Calculated properties

Q: What does rev-vdW-DF2 give for the reaction RhCp(CO)2* → Rh(cyclo[CCHCHCHCH])(CO)2* + H* on Rh(211) (remark: this method missed its lab check; the barrier may be too low, as DFT didn't follow the whole path; it probably has a faster way to split)?
A: The TS energy vs. gas-phase reactant is -4.29 eV.

Task: estimate the rev-vdW-DF2 result for the surface reaction AlH(CH3)2(a) → AlH(CH3)(a) + CH3(a) on Al-terminated RuAl(100) with Ru preadsorbed at 22.3 atoms nm⁻² (cell cross-section 1.07 nm^2) (remark: this method missed its lab check on clean surfaces' barriers; the barrier may be far too high, as the path may not begin at the reactant's lowest pose; the program warned about an electronic state; the layer is metastable; further bonds break past the saddle).
Answer: TS energy vs. gas-phase reactant -3.91 eV and ETS(covered) − ETS(clean), both relative to the gas phase -2.59 eV

Task: estimate the r2SCAN+rVV10//rev-vdW-DF2 result for the decomposition of adsorbed MoOCl4 to adsorbed MoCl4 and adsorbed O on silicon-terminated tetragonal MoSi2(112) with 12.1 preadsorbed oxygen atoms per square nanometer (cell cross-section 1.24 nm^2) (remark: the same calculation in rev-vdW-DF2 missed its lab check on clean surfaces' barriers; the layer has a lower arrangement that the search missed; the barrier may be too high, as the path starts above the reactants' lowest state; the surface itself rearranges; may include a further rebuilding of the surface).
Answer: TS energy vs. gas-phase reactant 0.16 eV

Task: estimate the RPBE//rev-vdW-DF2 result for the reaction Ru(EtCp)2* → Ru(EtCp)* + (EtCp)* on Ru(0001) precovered with 0.6 (EtCp) per nm² (cell cross-section 1.59 nm^2) (remark: any barrier to entering the layer is left out; DFT didn't follow the whole path).
Answer: TS energy vs. gas-phase reactant 2.59 eV